| compound | symmetry | case | functional | remark | result |
|---|---|---|---|---|---|
| Hf migration in bulk Ir | - | - | RPBE | the same calculation in r2SCAN missed its lab check | activation energy including any defect formation 3.91 eV |
| N1 V1 | P-6m2, No. 187 | fluorine interstitial (F_i), under 1 bar of F2, if no compound forms | r2SCAN | not checked against measurements | log10 of the solubility in F atoms per host atom (100 °C) -32.1; log10 of the solubility in F atoms per host atom (400 °C) -20.2; log10 of the solubility in F atoms per host atom (800 °C) -14.6 |
| one boron atom introduced into the amorphous Al60Ti40 structure | - | in one cell, at the most stable site, with nearby atoms Al 2.19, Al 2.23, Ti 2.31, Ti 2.32, Al 2.37, Ti 2.38, Ti 2.60 Å away | r2SCAN | a learned potential made the glass | vibrational frequency of B in the fixed host (lowest of three modes) 325 cm⁻¹; vibrational frequency of B in the fixed host (middle of three modes) 480 cm⁻¹; vibrational frequency of B in the fixed host (highest of three modes) 523 cm⁻¹ |
| HfZrO4 | Pc | Al on Hf's site next to F on O's site, polar orthorhombic phase, Hf and Zr in alternate (001) planes, charge -1, spin 1/2, on the O site with 2 Hf and 1 Zr at a mean 2.11 Å, about C1 symmetry, nucleus: F with 1 Al at 1.93 Å, 1 Hf at 2.40 Å and 1 Zr at 2.56 Å, part of the defect, 2.56 Å from the atom with the most spin | HSE06 | - | net spin on the atom (in its Voronoi cell) 0.010 electrons; net s spin on the atom (in its PAW sphere) 0.001 electrons; net p spin on the atom (in its PAW sphere) 0.001 electrons |
| bixbyite In2O3 | - | native oxygen interstitial neighboring a hafnium dopant on an indium site (O_i–Hf_In), charge 0, spin 1/2, on the In site with 6 O at a mean 2.19 Å, about C1 symmetry, nucleus: In with 6 O at 2.13 to 2.27 Å, 3.11 Å from the atom with the most spin | PBEsol on HSE06 geometries | this charge is never the stable one | quadrupole coupling eQVzz/h of ¹¹⁵In 165 MHz; net spin on the atom (in its Voronoi cell) -0.002 electrons |
| Si vacancy containing 2 H atoms close to the interface between Si2N2O and the underlying Si(001) | - | 3.5 Å into the Si from interface 1 | r2SCAN | one site in one model; a broken-symmetry spin state; an unsure charge correction; not checked against measurements | binding energy (positive if bound) relative to 2 free H atoms (charge +1 before and after) 7.65 eV; binding energy (positive if bound) relative to 2 free H atoms (Fermi level at the VBM of Si) 7.53 eV; binding energy (positive if bound) relative to 2 free H atoms (Fermi level at mid-gap of Si) 7.15 eV |
| gas-phase reaction SiF(CH3)3 + HF → SiF2(CH3)2 + CH4 | - | - | transition-state theory with Eckart tunneling on ωB97M-V//ωB97X-D3(BJ) | this method missed its lab check on rates | log10 of the reaction probability per collision (100 °C, high-pressure limit) -21.0; log10 of the reaction probability per collision (200 °C, high-pressure limit) -17.5; log10 of the reaction probability per collision (300 °C, high-pressure limit) -15.2; log10 of the reaction probability per collision (400 °C, high-pressure limit) -13.5 |
| Mg1 Se8 Zn7 | F-43m, No. 216 | iron dopant on a zinc site (FeZn), an ordered alloy, on the 24g site with 4 Se neighbours at a mean 2.46 Å | DD-RSH-CAM | this method missed its lab check | highest stable charge 1 e; lowest stable charge 0.00 e |
| reaction HI* → H* + I* on Rh(111) precovered with 1.9 (EtCp) per nm² | - | 1.57 nm² cell | rev-vdW-DF2 | the saddle is mainly another motion than the bond's breaking | I-H distance in the transition state (breaking bond) 1.69 Å; magnitude of the transition state's imaginary frequency (rigid slab) 373 cm-1; net Bader charge on the adsorbate in the transition state 0.10 e; zero-point correction to the forward barrier -0.02 eV |
| elementary step HCN* → CH* + N* on the Si termination of NbSi2(10-12) at 3.9 nm⁻² Cl precoverage | - | 1.53 nm² cell | rev-vdW-DF2 | not checked against measurements | reaction energy (each species adsorbed separately) -1.02 eV |
| O2 Zr1 | Pca2_1, No. 29 | polar orthorhombic structure, axes b < c < a, in shear on (001) along [100], other stresses relaxed | r2SCAN | - | strain energy (at 1.4% shear strain) 0.6 meV/atom; strain energy (at 3.5% shear strain) 3.6 meV/atom; strain energy (at 5.2% shear strain) 7.9 meV/atom; strain energy (at 6.1% shear strain) 10.5 meV/atom; strain energy (at 6.5% shear strain) 11.8 meV/atom; strain energy (at 7% shear strain) 13.2 meV/atom |
| an O vacancy with added H near the interface of SiO2 on Si(001) | - | 1.1 Å into the amorphous SiO2 from interface 1 | HSE06 | one site in one model; shallow levels aren't counted | stable charge across the gap of Si 1 e |
| clean Pt(111) | - | C atom (in C2H6In; bonded to 3 H and In; one of 2 alike) of the adsorbed product of the step InMe3 → InMe2* + Me*, coverage 0.94 per nm² | r2SCAN ΔSCF on r2SCAN+rVV10 geometries | not checked against measurements; the program warned about the relaxation's electronic state; the product may have lower forms | core-level C 1s binding-energy shift (relative to C bonded to 3 H and In in gaseous InMe3, after adding the adsorbate-free surface's work function) -1.09 eV; initial-state part of the C 1s shift (relative to C bonded to 3 H and In in gaseous InMe3, after adding the adsorbate-free surface's work function) 1.18 eV; final-state (screening) part of the C 1s shift (relative to C bonded to 3 H and In in gaseous InMe3, after adding the adsorbate-free surface's work function) -2.27 eV |
| Si(OH)3-Si(SiH3)2GeH3/OH⁻ etch reaction (SiGe cluster model, Si-Si bond breaking, aqueous) | - | 3 further explicit waters, etchant at 1 mol/L, associative path | ωB97M-V/SMD//B3LYP-D4 | this method missed its lab check | electronic energy of the reactant complex relative to the separated reactants -104.1 kJ/mol; electronic energy of the first transition state relative to the separated reactants (Si-O forms and H transfer) -47.8 kJ/mol; electronic energy of the first intermediate relative to the separated reactants (adduct) -80.5 kJ/mol; electronic energy of the second transition state relative to the separated reactants (Si-Si breaks) -80.9 kJ/mol; electronic energy of the second intermediate relative to the separated reactants (with the bond broken and a new group on the center) -136.7 kJ/mol; electronic energy of the third transition state relative to the separated reactants (H transfer) -95.2 kJ/mol |
| Nb | Im-3m, No. 229 | magnesium replacing niobium at the pure screw (1/2)⟨111⟩ dislocation, Burgers vector 1/2⟨111⟩, line along ⟨111⟩, one defect per 8.5 Å of line | RPBE on PBEsol geometries | the same calculation in r2SCAN missed its lab check in other metals | binding energy to the dislocation (positive if they attract) 0.03 eV |
| solution-phase reaction HF + SiF3(CH2F) → CH3F + SiF4 (solvent: water) | - | undissociated molecules at 1 mol/L in pure water, no explicit solvent | ωB97M-V/SMD//B3LYP-D4 | checked against only a few measurements; the continuum hydrates HF too weakly | Gibbs energy of reaction at 25 °C -133.4 kJ/mol; electronic energy of reaction -132.4 kJ/mol |